First-principles data

With r2SCAN, we obtain for Ca3Al2As4 (Pnnm) (at 600 K) a lattice thermal conductivity within one 100 nm grain (a) of 1.0 W/(m K), a lattice thermal conductivity within one 100 nm grain (b) of 1.3 W/(m K) and a lattice thermal conductivity within one 100 nm grain (c) of 2.7 W/(m K).

With r2SCAN, we obtain for Gd2MgIrO6 (P21/c) a mean phonon frequency of 331 cm-1, a Debye temperature of the mean phonon frequency of 635 K, a widest phonon gap of 37 cm-1, a zero point energy of 61.6 meV/atom and an isochoric specific heat at 298 K of 0.314 J/(g K).